DFT results

r2SCAN on r2SCAN+rVV10 geometries predicts that a C atom (in C2H5; bonded to 2 H and C, and to Al of the surface; one of 2 alike) of the adsorbed product of the step ZnEt* → Zn* + Et* (earlier: ZnEt2 dissociates at its bond to Et) on bare Al(111) (coverage 0.91 per nm²) (remark: the product may have lower forms) has a Bader charge on C in the ground state of -0.61 e, an atoms-in-molecules (AIM) charge on C with the core vacancy present and its charge counted of -1.30 e, a Bader electrons gained by the adsorbate upon core-hole creation (overestimates the charge transfer) of 0.40 and a range of initial-state C 1s core-level shifts among like atoms (max − min) of 0.19 eV.

PBEsol on rescaled r2SCAN geometries gives decohesion between adjacent (001) planes in orthorhombic Ag3Sn [Pmmn] (D0ₐ (b < c < a), cut across a 1.75 Å interplanar spacing, both faces terminated by Ag and Sn together) (remark: not checked against measurements) a Griffith work of fracture after relaxation in a 1×1 in-plane cell (both fracture surfaces together) of 1.583 J/m^2, a rigid decohesion energy (sum over both surfaces, no relaxation) of 1.622 J/m^2 and an ideal cleavage strength (rigid separation, estimated at the opening where the r2SCAN stress peaks) of 10.5 GPa.

HSE06-D3(BJ)//r2SCAN+rVV10 predicts that the reaction Ca(C2H5)* + F* + C2H6(g) → Ca(C2H5)2* + HF(g) at a top Ca atom (originally bonded to 7 F) on CaF2(111) (1.52 nm² cell) (remark: not checked against measurements) has a reaction energy for uptake of the ligand of 3.19 eV.

r2SCAN on r2SCAN+rVV10 geometries gives a C atom (bonded to H, C and N; one of 2 alike) of intact adsorbed 1,3-dimethylimidazol-2-ylidene on bare (0001)-oriented cobalt surface (adsorbate coverage of 1.19 per nm²) (remark: the hole is probably overscreened in this small cell; a charge-transfer final state, so the main line may lie higher) an atoms-in-molecules (AIM) charge on C with the core vacancy present and its charge counted of -0.83 e and a Bader electrons gained by the adsorbate upon core-hole creation (overestimates the charge transfer) of 0.72.

r2SCAN gives a H interstitial (H_i) in 2H-WS2 [P63/mmc] (net magnetization 0 μB (q = +1), 1 μB (q = 0), metastable geometry for q = +1) (remark: one vibration describes it poorly; from an extrapolated curve; such barriers missed their lab check, and real ones can be far lower) a classical electron capture barrier at charge +1 from the configuration coordinate diagram of 0.04 eV, an Eb (Marcus), electron capture, q = +1 of 0.01 eV and an activation barrier for capture of a hole at charge 0, Marcus model of 0.01 eV.

ωB97M-V/SMD//B3LYP-D4 gives the aqueous cleavage of the Ge-Ge bond of Ge(GeH3)(OH)2-GeH3 (a cluster model of germanium) by water (4 further explicit waters, in pure water, associative path) (remark: this method missed its lab check) an electronic energy of the entrance-channel complex relative to the separated-reactant asymptote of -50.0 kJ/mol, an E_elec rel. to isolated reactants (TS1, Ge-O formation, 2 × H transfer) of 36.4 kJ/mol, an electronic energy of adduct IM1 with respect to the separated reactants of 31.1 kJ/mol, a second-transition-state electronic energy ΔE measured from the isolated reactants (Ge–Ge bond scission) of 78.1 kJ/mol, an electronic energy of IM2 (bond cleaved, new group attached to the centre) with respect to the isolated reactants of 68.7 kJ/mol and a relative electronic energy of TS3 (H transfer, separated reactants set to zero) of 76.3 kJ/mol.

DD-RSH-CAM predicts that C substituting for P (CP) in cubic ordered Ga0.75Al0.25P [P-43m] (alloy with ordered site occupancies) has a nearest-neighbour C–Al distance, charge state -1 of 1.99 Å and a displacement of C from the lattice site in charge state -1 of 0.03 Å.

r2SCAN predicts that an O atom (bonded to 1 In and 2 Zn; 3.95 Å from the defect) at an O vacancy holding two H (charge 0; as one H on metal and a hydroxyl; the missing O was bonded to 2 In and 1 Ga; nearest metals Ga at 1.9 Å, In at 2.3 Å, In at 2.5 Å, Zn at 3.2 Å and Zn at 3.8 Å) in amorphous phase of In-Ga-Zn-O with 5:1:6 cation stoichiometry (remark: not checked against measurements; a learned potential made the glass; it may ionize in a larger cell; with the core hole its sign may differ) has an O 1s binding energy shift in the initial-state approximation, relative to the O mean in the pristine film of -0.25 eV and an initial-state O 1s core-level binding energy shift relative to the same atom in the defect-free structure of -0.11 eV.

PBEsol ΔSCF on r2SCAN+rVV10 geometries predicts that an F atom (bonded to N of the surface) of reacted F2 (split into F (on N) and F (on Hf)) on amino-functionalized (001) facet of monoclinic-phase HfO2, carrying 3.8 NH2 bridges and 3.8 OH bridges per nm² (adsorbate coverage of 0.95 per nm²) (remark: not checked against measurements; the surface is metastable, as it has a lower form; other products may be lower; less sure, as electrons probably drifted into a level that the hole pulls down) has a ΔBE(F 1s) vs. F bonded to F in F2(g) of -5.42 eV.

harmonic transition-state theory on optB88-vdW//rev-vdW-DF2 predicts that MoOCl4* dissociation to MoOCl3* + Cl* on CH3/Mo(321) with 7.2 CH3 species/nm² (surface cell area 1.11 nm²) (remark: the same calculation in rev-vdW-DF2 missed its lab check on clean surfaces' barriers; the layer rearranges into a higher form than its reference, and a lower one may exist; the saddle has no imaginary mode on a rigid slab; the search may have missed a lower arrangement of the layer; may be too fast, as any rise to the separated fragments isn't counted) has a 200 °C forward rate constant, log10(k/s⁻¹) of 10.1, a 300 °C forward rate constant, log10(k/s⁻¹) of 10.6 and a 400 °C forward rate constant, log10(k/s⁻¹) of 11.0.

DD-RSH-CAM predicts that a Ta interstitial (Ta_i) in monoclinic ordered Sc0.125Al0.875N [Cm] (alloy with ordered site occupancies) (remark: a lower state may be missing; a charge may not be stable; a further charge may be stable; this method missed its lab check) has a lowest value of q among the stable charge states of -3 e.

r2SCAN gives a Ga atom (bonded to 5 O; 3.67 Å from the defect) at an O vacancy (charge 0; the missing O was bonded to 2 Ga; nearest metals Ga at 1.4 Å, Ga at 1.6 Å, Ga at 2.7 Å, Ga at 3.6 Å and Ga at 3.6 Å) in amorphous-phase Ga2O3 (remark: not checked against measurements; a learned potential made the glass; with the core hole its sign may differ) a Ga 1s binding energy shift in the initial-state approximation, relative to the Ga mean in the pristine film of 0.04 eV and an initial-state Ga 1s core-level binding energy shift relative to the same atom in the defect-free structure of 0.03 eV.

HSE06 on r2SCAN geometries predicts that an O atom (bonded to 4 In; 1.92 Å from the defect) at an O vacancy (charge +2; the missing O was bonded to 3 In and 1 Zn; nearest metals In at 2.0 Å, Zn at 2.2 Å, In at 2.4 Å, In at 2.5 Å and In at 3.5 Å) in a-In-Zn-O (cation ratio In:Zn = 1:1) (remark: such values missed their lab check; a learned potential made the glass) has a NQCC C_Q for ¹⁷O of -2.96 MHz.

harmonic transition-state theory on RPBE//rev-vdW-DF2 gives the reaction Ni(iPr-amd)2* → Ni(CH3CH(CH2)NC(CH3)NCH(CH3)CH3)(iPr-amd)* + H* on Al/Ni-terminated NiAl(110) precovered with 21.9 Ni per nm² (1.64 nm² cell, iPr-amd: N,N'-diisopropylacetamidinate) (remark: may include the slab's own magnetism; the barrier may be far too high, as the path may not begin at the reactant's lowest pose; the surface itself rearranges; the program warned about an electronic state; may be too fast, as any rise to the separated fragments isn't counted) a 200 °C forward rate constant, log10(k/s⁻¹) of -1.0 and a 300 °C forward rate constant, log10(k/s⁻¹) of 1.4.

r2SCAN+rVV10 predicts that the reaction O-Zr(C5H5)(OH)2* + H2O → O-Zr(OH)3* + CpH (co-reactant's ligand exchange; following O-H* + ZrCp(NMe2)3 → O-Zr(C5H5)(NMe2)2* + HNMe2 and then O-Zr(C5H5)(NMe2)2* + H2O → O-Zr(C5H5)(NMe2)(OH)* + HNMe2 and then O-Zr(C5H5)(NMe2)(OH)* + H2O → O-Zr(C5H5)(OH)2* + HNMe2; the grafted Zr is bonded to one O of the surface) on hydroxylated α-cristobalite SiO2(101) (single silanols, 4.9 OH/nm²) (1.63 nm² supercell) has a length of the newly formed Zr–O bond in the product of 1.96 Å.

HSE06 on r2SCAN geometries predicts that an O vacancy with one H 3.6 Å away (charge 0; as H on metal; the missing O was bonded to 4 In; the metals nearest to the vacant site are In at 2.0 Å, In at 2.2 Å, In at 2.4 Å, In at 2.5 Å and In at 3.5 Å) in a-In-Zn-O (cation ratio In:Zn = 5:1) (remark: not checked against measurements; a learned potential made the glass; it may ionize in a larger cell; this form is never the stable one in HSE06) has a square root of the second central moment of the full EPR spectrum due to In, Ga and H hyperfine interactions of 187.8 mT, a residual In, Ga and H hyperfine-induced ESR width without the dominant nucleus (SD of the full spectrum about its centre) of 98.3 mT and a spin participation number divided by the number of atoms in the cell (N ≈ 170) of 0.090.

DD-PBE0 on HSE06 geometries gives Ga on Hf's site next to a vacancy of O in HfZrO4 [Pc] (polar orthorhombic phase, Hf and Zr in alternate (001) planes, charge +2, spin 1/2, on the O site with 2 Hf and 1 Zr at a mean 2.11 Å, about C1 symmetry, nucleus: O with 2 Hf at 2.01 to 2.21 Å and 1 Zr at 2.15 Å, 2.7 Å from the atom with the most spin) a ¹⁷O isotropic hyperfine coupling constant of -5.62 MHz, an electron–nuclear dipolar coupling constant T for ¹⁷O (A∥ = A_iso + 2T) of -7.31 MHz, an oxygen-17 quadrupole coupling constant (QCC) of 1.74 MHz and a Voronoi spin population of the atom of 0.040 electrons.

r2SCAN+rVV10 predicts that Hf0.5Zr0.5O2:Ho (Pca2₁, 12.5% cation-site substitution, 3.12% of O sites vacant for charge balance) (zero stress, one Hf14Zr14Ho4O62 SQS supercell, coherent switching, oxygen moving across the cation planes, Pbcm pathway) (remark: 4f levels left out) has a transition-state cell volume normalized per cation site of 33.69 Å^3 and a computed band-gap energy (at the transition state) of 3.7 eV.

r2SCAN+rVV10 predicts that pyridine adsorbed on GaN(0001), with three Cl for every four top Ga atoms (not dissociated, surface concentration 0.95E14 cm-2) (remark: the slab has an unscreened polarization field) has a shortest non-bonded adsorbate C to surface Cl distance of 3.38 Å.

optB88-vdW//rev-vdW-DF2 predicts that the reaction SiH3N(CH3)2* → N(CH3)2* + SiH3* on Si-terminated tetragonal WSi2(112) precovered with 4.0 N(CH3)2 per nm² (surface cell area 1.24 nm²) (remark: the same calculation in rev-vdW-DF2 missed its lab check on clean surfaces' barriers; only an estimate, as no saddle converged; it binds differently on the clean surface) has a difference in gas-referenced transition-state energy between the covered and clean surfaces (covered − clean) of 2.01 eV.

B3LYP-D4/C-PCM with 12 explicit outer waters predicts that the monoanion [Cu(H2PO4)3(H2O)2]⁻ in water solution (square pyramidal, doublet, ligand bound by 3 phosphoryl O, protonated at phosphoryl O ×6; ligand, in any protonation state: phosphate) (remark: a species may have a lower form) has an avg. d(Cu–O_phosphoryl) of 2.063 Å, a mean copper–oxygen distance for inner-sphere water ligands of 2.010 Å, a count of donated hydrogen bonds to outer-sphere water of 6 and a number of H-bonds accepted by the solute from the outer waters of 9.

PBE0-D3(BJ)//ωB97X-D3(BJ) gives the gas-phase abstraction step Al(CH3CH(CH3)O)(CH3)2 + Cl → Al(CH3CH(CH2)O)(CH3)2 + HCl a reaction enthalpy ΔHr (298 K) of -8.6 kJ/mol.

HSE06 on r2SCAN geometries predicts that an O atom (bonded to 2 Ga and 1 Zn; 1.84 Å from the defect) at interstitial H (charge -1; as a hydroxyl; nearest metals Zn at 2.3 Å, Ga at 2.5 Å, In at 2.7 Å, In at 3.0 Å and Ga at 3.1 Å) in amorphous phase of In-Ga-Zn-O with 2:3:1 cation stoichiometry (remark: such values missed their lab check; a learned potential made the glass; it may ionize in a larger cell; metals trap two of the electrons, and in HSE06 such forms are almost never as stable as charge +1; includes a lasting rearrangement of the glass) has a NQCC C_Q for ¹⁷O of -5.21 MHz.

r2SCAN-D4/SMD//B3LYP-D4 predicts that the reaction of SiF3-SiH3 with H2O2/NH3 in water (Si-Si bond oxidation, silicon cluster model) (3 extra explicit H2O, preassociated etchant at 1 mol/L, multistep oxidation) (remark: this method missed its lab check; a deeper minimum may come first, from which it would be higher) has a maximum Gibbs energy rise from the reactants or any minimum to a later transition state at 25 °C of 29.5 kJ/mol and a common logarithm of the transition-state theory (TST) rate per bond per second with 1 molar pre-associated etchant at 25 °C of 7.6.

LC-ωPBE-D3(BJ)/SMD//B3LYP-D4 with no outer waters predicts that the formation of [Te(H2PO4)(OH)3] and H2O from [TeO(OH)2(H2O)] and H3PO4 in aqueous solution (ligand, in any protonation state: phosphate) (remark: not checked against measurements, and ωB97M-V/SMD's mean absolute error on binding constants is 9.3 log units) has a log K at 25 °C of 4.6.

r2SCAN+rVV10 + harmonic transition-state theory on rescaled r2SCAN geometries and vibrations predicts that interstitial F diffusion in tetragonal Ta4N3 [I4/mmm] (kick-out of N by F en route, slow direction, weak anisotropy) (remark: not checked against measurements) has a log10 of the diffusion coefficient in m²/s at 100 °C of -41.9, a log10 of the diffusion coefficient in m²/s at 400 °C of -26.2, a log10 of the diffusion coefficient in m²/s at 800 °C of -19.0, a diffusion activation energy Q (from the slope of the Arrhenius plot at 400 °C) of 2.59 eV and a log₁₀ of the diffusivity prefactor in m²/s at 400 °C of -6.8.

HSE06 on r2SCAN geometries predicts that a Ga atom (bonded to 4 O at 1.85 to 1.89 Å) in a-In-Ga-O (cation ratio In:Ga = 1:5) (no defects, quench #5) (remark: such values missed their lab check; a learned potential made the glass) has a gallium-71 quadrupolar coupling C_Q of 13.7 MHz.

PBEsol predicts that perovskite KTaO3 with 1 Nb for Ta in 8 formula units (stress-free, space group R3m, pseudocubic axes a ≤ b ≤ c, single domain at 0 K and fixed strain) (remark: the same calculation in r2SCAN+rVV10 missed its lab check; functionals disagree on whether it's polar; the soft mode is very sensitive to the pseudopotentials; the cell is polar, so this may be a frozen ferroelectric's response) has a mean static dielectric constant ε0 of 278, a zero-frequency relative permittivity along a of 278, a static dielectric constant along b of 278 and a static dielectric constant along c of 278.

RPBE predicts that a single titanium atom on the (111) face of gold (remark: the same calculation in r2SCAN+rVV10 missed its lab check on barriers; the adatom is metastable, as it's lower once it enters or rearranges the surface) has a lowest hopping diffusion barrier of 0.029 eV and a barrier for replacement of a surface-layer atom by the adatom (exchange process) of 0.118 eV.

r2SCAN predicts that a P-on-In antisite defect neighboring a P-on-In antisite defect (PIn–PIn) in zinc-blende InP (charge +2, atom: P with 4 P at 2.23 to 2.26 Å, part of the defect) has a ground-state Bader charge of P of 0.04 e and a Bader charge difference Δq of P (defective minus pristine crystal) of 0.86 e.

r2SCAN predicts that one added atom of titanium in cubic RuSi [Pm-3m] (having replaced one Si by kick-out, that Si pushed off its site) has a Ti site moment, m(Ti) of 0 μ_B, a trace of the relaxation volume tensor of 27.8 Å^3, a shortest titanium-ruthenium distance of 2.60 Å and a shortest titanium-silicon distance of 2.71 Å.

r2SCAN + harmonic transition-state theory gives V_O near the m-HfO2(001)/a-SiO2 interface (1.7 Å into the monoclinic HfO2 from interface 2, total charge +1, reaction: H in the O vacancy → the vacancy + H on a nearby anion) (remark: one path at one site in one model; only H's modes are counted; no tunnelling; not checked against measurements) a forward-rate isotope ratio, H over D, at T = 125 °C of 1.6, a forward-rate isotope ratio, H over D, at T = 400 °C of 1.5, a reverse H/D kinetic isotope effect at 125 °C of 4.0 and a reverse H/D kinetic isotope effect at 400 °C of 2.4.